DFT results

r2SCAN-D4/SMD//B3LYP-D4 gives aqueous Si-N acid hydrolysis of SiF₃-N(SiH₃)₂ (SiN cluster model) with H₃O⁺ (no further explicit waters, etchant at 1 mol/L, associative path) (remark: this method missed its lab check; with so few waters the barrier may be far off; ωB97M-V's Si-N barriers are far below those from measured etch rates) a Gibbs free energy barrier at 25 °C (largest rise from the reactants or any preceding minimum) of 90.0 kJ/mol and a log10 k (Eyring, per bond, k in s⁻¹, 25 °C, 1 M etchant) of -3.0.
r2SCAN-D4/SMD//B3LYP-D4 gives the aqueous cleavage of the In-As bond of In(OH)2(H2O)-AsH2 (a cluster model of InAs) by HF (no further explicit waters, etchant at 1 mol/L, a path on which the metal first binds the new group) (remark: this method missed its lab check; the metal has fewer neighbors than in many solids, so may react far more easily than its film; the metal may hold too few waters; ωB97M-V's barriers on metals are below measured ones) an effective activation Gibbs energy at 25 °C (maximum rise above the lowest preceding minimum, reactants and off-path minima included) of 107.6 kJ/mol and a log10 k (Eyring, per bond, k in s⁻¹, 25 °C, 1 M etchant) of -6.1.
ωB97M-V/SMD//B3LYP-D4 predicts that aqueous Si-N bond rupture in the Si(OSiH₃)₂(NH₂)-NHSiH₃ cluster model of Si oxynitride with H₂F₃⁻ as the etching species (3 additional explicit water molecules, 1 M etchant, associative pathway, not the lowest path found) (remark: this method missed its lab check; ωB97M-V's Si-N barriers are far below those from measured etch rates) has a Gibbs free energy barrier at 25 °C (largest rise from the reactants or any preceding minimum) of 50.1 kJ/mol.
ωB97M-V/SMD//B3LYP-D4 gives the aqueous cleavage of the Si-O bond of Si(NH2)2(OH)-OSiH3 (a cluster model of silicon oxynitride) by two HF (3 further explicit waters, etchant at 1 mol/L, its parts already together, associative path) (remark: this method missed its lab check; probably overstates the barrier, as another protonated group would leave first) an effective activation Gibbs energy at 25 °C (maximum rise above the lowest preceding minimum, reactants and off-path minima included) of 86.5 kJ/mol and a log10 of the Eyring rate constant per bond (s⁻¹) at 25 °C and 1 M preassociated etchant of -2.4.
PBE0-D3(BJ)/SMD//B3LYP-D4 gives Sc-O bond scission by aqueous HF₂⁻ in Sc(OH)₂(H₂O)-OSi(OH)₃ (a model cluster for Sc silicate) (3 additional explicit H₂O, etchant at 1 mol L⁻¹, path starting with binding of the new group at the metal center) (remark: this method missed its lab check; the metal has fewer neighbors than in many solids, so may react far more easily than its film; the metal may hold too few waters; ωB97M-V's barriers on metals are below measured ones; forms with a further bridge, which can be much lower, were left out) a Gibbs free energy barrier at 25 °C (largest rise from the reactants or any preceding minimum) of 38.2 kJ/mol and a log10 k (Eyring, per bond, k in s⁻¹, 25 °C, 1 M etchant) of 6.1.
LC-ωPBE-D3(BJ)/SMD//B3LYP-D4 gives Ge–O bond cleavage of the Ge(GeH₃)₂(OH)–OGeH₃ cluster (native GeOx model) by HF in water (3 additional explicit water molecules, 1 M etchant, associative pathway, not the lowest path found) (remark: this method missed its lab check) a Gibbs free energy barrier at 25 °C (largest rise from the reactants or any preceding minimum) of 57.2 kJ/mol.
LC-ωPBE-D3(BJ)/SMD//B3LYP-D4 gives the aqueous cleavage of the Si-Br bond of Si(SiH3)3-Br (a cluster model of silicon after a halogen's etch) by HO2⁻ (keeping its O-O bond) (with 3 extra explicit water molecules and 1 M etchant, via an associative route) (remark: this method missed its lab check; rough, as its top isn't a saddle) a Gibbs free energy barrier at 25 °C (largest rise from the reactants or any preceding minimum) of 21.1 kJ/mol and a log10 k (Eyring, per bond, k in s⁻¹, 25 °C, 1 M etchant) of 9.1.
PBE0-D3(BJ)/SMD//B3LYP-D4 predicts that HF-induced Si–Si bond scission in the silicon model cluster SiH₂(SiH₃)–SiH₃ in the aqueous phase (4 additional explicit water molecules, 1 M etchant, direct pathway without adduct formation) (remark: this method missed its lab check) has a Gibbs free energy barrier at 25 °C (largest rise from the reactants or any preceding minimum) of 112.5 kJ/mol and a log10 k (Eyring, per bond, k in s⁻¹, 25 °C, 1 M etchant) of -6.9.
r2SCAN-D4/SMD//B3LYP-D4 gives the aqueous cleavage of the Zr-O bond of Zr(OH)3-OZr(OH)3 (a cluster model of ZrO2) by F⁻ (1 further explicit water, etchant at 1 mol/L, a path on which the metal first binds the new group) (remark: this method missed its lab check; the metal has fewer neighbors than in many solids, so may react far more easily than its film; the metal may hold too few waters; with so few waters the barrier may be far off; ωB97M-V's barriers on metals are below measured ones; forms with a further bridge, which can be much lower, were left out) a Gibbs free energy barrier at 25 °C (largest rise from the reactants or any preceding minimum) of 58.1 kJ/mol and a log10 k (Eyring, per bond, k in s⁻¹, 25 °C, 1 M etchant) of 2.6.
PBE0-D3(BJ)/SMD//B3LYP-D4 gives the aqueous cleavage of the Si-O bond of Si(OH)3-OSO2OH (a cluster model of SiO2 in sulfuric acid) by HO2⁻ (keeping its O-O bond) (3 further explicit waters, etchant at 1 mol/L, an alternative to the lowest path found, associative path) (remark: this method missed its lab check) a Gibbs free energy barrier at 25 °C (largest rise from the reactants or any preceding minimum) of 49.9 kJ/mol.
ωB97M-V/C-PCM//B3LYP-D4 gives attack by H₂O₂, with retention of its O–O bond, that ruptures the Sc–O bond of a Sc(OH)₂(H₂O)-OSc(OH)₂(H₂O) cluster representing Sc₂O₃ in aqueous medium (3 additional explicit water molecules, 1 M etchant, alternative to the lowest pathway found, incoming group binds to the metal first) (remark: this method missed its lab check; the metal has fewer neighbors than in many solids, so may react far more easily than its film; the metal may hold too few waters; ωB97M-V's barriers on metals are below measured ones; forms with a further bridge, which can be much lower, were left out) a Gibbs free energy barrier at 25 °C (largest rise from the reactants or any preceding minimum) of 57.2 kJ/mol.
LC-ωPBE-D3(BJ)/SMD//B3LYP-D4 gives the cleavage of the Si–O bond by H₃PO₄ in water for the SiF₃-OSiH₃ cluster model of SiO₂ (1 further explicit water, etchant at 1 mol/L, a second alternative to the lowest path found, associative path) (remark: this method missed its lab check) a Gibbs free energy barrier at 25 °C (largest rise from the reactants or any preceding minimum) of 61.6 kJ/mol.